Simulation summary

| Compound | Space group | Case | Theory | Electron affinity [eV] | experiment |
|---|---|---|---|---|---|
| Cu2ZrF8 | I222 | (011) surface, ending in F over CuF, from the bulk band edges | r2SCAN meta-GGA | 7.51 | - |
| ScIn(BO3)2 | R-3 | (10-14) surface, ending in half a plane of O over half a plane of O and ScInB2O2, from the bulk band edges | HSE06 hybrid DFT | 2.43 | - |
| anti-K2NiF4-type Ca$_4$Sb$_2$O | - | (101) facet, top layer half a plane of CaO, then Ca, from the bulk band edges | HSE06 hybrid DFT | 1.46 | - |
| La$_3$Si$_6$N$_{11}$ | P4bm, #100 | (111) facet, top layer half a plane of N, then La, from the bulk band edges | HSE06 hybrid DFT | 1.82 | - |
| B6P | R-3m | (0001) surface, ending in 3 B over P, 3 B and 3 B, from the bulk band edges | r2SCAN meta-GGA | 3.94 | - |
| fergusonite LaNbO$_4$ | C2/c, #15 | (11-1) facet, top layer O, then La, from the bulk band edges | r2SCAN meta-GGA | 1.21 | - |
| Sr3CuIrO6 | C2/c | (11-1) surface, ending in Sr over Sr and 2 O, from the bulk band edges | HSE06 hybrid DFT | 1.45 | - |
| triclinic La$_2$W$_2$O$_9$ | - | (100) facet, top layer half a plane of O, then half a plane of O and O, from the bulk band edges | HSE06 hybrid DFT | 3.68 | - |
| LaSb$_3$O$_9$ | Cmcm, #63 | (100) facet, top layer 2 O, then LaSb$_3$O$_5$, from the bulk band edges | r2SCAN meta-GGA | 5.30 | - |
| Cd2ZnSe2S | Cmc21 | (310) surface, ending in CdSe over CdZnSeS, from the bulk band edges | r2SCAN+rVV10 | 4.63 | - |
| Rb2WBr6 | C2/m | (110) surface, ending in RbBr3 over W, from the bulk band edges | HSE06 hybrid DFT | 4.55 | - |
| magnesium gallium molybdenum oxide MgGaMoO$_4$ | Imma, #74 | (110) facet, top layer half a plane of Ga, then MgMoO$_4$, from the bulk band edges | r2SCAN+U | 2.73 | - |
| Li$_2$SnTeO$_6$ | Pnn2, #34 | (100) facet, top layer O, then 2 O, from the bulk band edges | r2SCAN meta-GGA | 5.16 | - |
| magnesium gallium vanadium oxide MgGa$_2$V$_3$O$_8$ | C2/m, #12 | (001) facet, top layer Ga, then 4 O, from the bulk band edges | r2SCAN meta-GGA | 3.86 | - |
| Mg2NF | I41/amd | (001) surface, ending in Mg over NF, from the bulk band edges | HSE06 hybrid DFT | 1.12 | - |
| ordered Mg$_{0.5}$Zn$_{0.5}$Se | R3m, #160 | (01-18) facet, top layer MgZnSe$_2$, then MgZnSe$_2$, from the bulk band edges | r2SCAN+rVV10 | 4.01 | - |
| Ca$_2$B$_2$O$_5$ | P2$_1$/c, #14 | (10-3) facet, top layer O (out of CaBO$_4$), then CaBO, CaBO$_3$ (out of CaBO$_4$) and CaBO$_4$, from the bulk band edges | r2SCAN meta-GGA | 0.67 | - |
| Ca2BiVO6 | Cmc21 | (010) surface, ending in half a plane of O over VO, from the bulk band edges | HSE06 hybrid DFT | 3.19 | - |
| Ge$_3$SeS$_2$ | P2$_1$/m, #11 | (001) facet, top layer Se, then Ge, from the bulk band edges | HSE06 hybrid DFT | 4.16 | - |
| yttrium ruthenium oxide Y$_5$Ru$_2$O$_{12}$ | C2/m, #12 | (100) facet, top layer Y, then Y and 2 O, from the bulk band edges | HSE06 hybrid DFT | 1.97 | - |
| copper chromium oxide CuCr$_2$O$_4$ | I4$_1$/amd, #141 | (110) facet, top layer Cu, then 2 O, from the bulk band edges | HSE06 hybrid DFT | 4.31 | - |
| SrCd2Sb2 | P-3m1 | (0001) surface, ending in Cd over Sb, from the bulk band edges | r2SCAN+rVV10 | 3.86 | - |
| barium oxide BaO | P6$_3$/mmc, #194 | (0001) facet, top layer BaO, then BaO, from the bulk band edges | r2SCAN+rVV10 | 0.71 | BaO (Fm-3m): electron affinity = 1 eV |
| tin fluoride SnF$_4$ | I4$_1$/amd, #141 | (101) facet, top layer F, then F and 2 F, from the bulk band edges | r2SCAN meta-GGA | 6.63 | - |